crystal	space group	system	theory	ionization potential (IP) [eV]
Ag3Te	P63/mmc, hexagonal	(0001) face, 4.7 Å film	DFT (r2SCAN)	4.17
VN	I41md, tetragonal	(1 1 0) face, 5.6 Å film	DFT (r2SCAN)	3.13
Ba4PbAt4	-	(001) film, about 11 Å thick (on the ordered crystal's own axes), with Cl for the outermost At	DFT (r2SCAN)	2.58
InGa4NAs4	R3m, rhombohedral	(11-20) face, 7.8 Å film	DFT (r2SCAN)	5.34